crystal, symmetry, theory, result
RbI₂Br, Cm, r2SCAN+rVV10 shifted to the HSE06 gap, refractive index n for 589 nm light polarised at 46° to the c axis 1.76; refractive index along the b axis at 589 nm 1.78; index of refraction at 589 nm along a principal axis tilted 33° from a 3.12
Ir₂S₃ (iridium(III) sulfide), Pbcn, r2SCAN shifted to the HSE06 gap, refractive index for 589 nm light polarised parallel to the a-axis 4.35; refractive index along the b axis at 589 nm 4.75; index of refraction along c at a wavelength of 589 nm 4.98
TbPSe4, P-1, r2SCAN+rVV10 shifted to the HSE06 gap, "refractive index n for 589 nm light polarised at 18° to the c axis 2.64; index of refraction at 13° to the b-axis for a wavelength of 589 nm 2.77; refractive index (589 nm, nearly ⊥ bc plane) 2.89"
In₅S₅Cl, P2₁/m, r2SCAN shifted to the HSE06 gap, refractive index along the b axis at 589 nm 2.81; refractive index approximately perpendicular to (001) at a wavelength of 589 nm 2.85; index of refraction at 589 nm along a principal axis tilted 4° from a 3.06